When Bi incorporated on the Se sublattice in orthorhombic Sn2S3Se (Ima2, orthorhombic) (1 in 4) is calculated with PET-OMat-S (machine-learned potential), the substitution energy is 1.4 eV. We ran DFT (PBE) on the (11-20) surface of 2H-SiC (P63mc) (7.7 Å film, hydrogen-capped) and found that its electron affinity is 2.1 eV. When Cd incorporated on the Ga sublattice in rhombohedral indium gallium zinc oxide (R3m, rhombohedral) (1 in 4) is calculated with PBE+D3 (remark: doubtful: it includes the strain energy of another functional's geometry), the substitution energy is 3.6 eV. We ran HSE06@PBE on the (110) surface of GaAlN2 (P4/mmm) (6.2 Å film) and found that its computed smallest direct gap is 2.447 eV.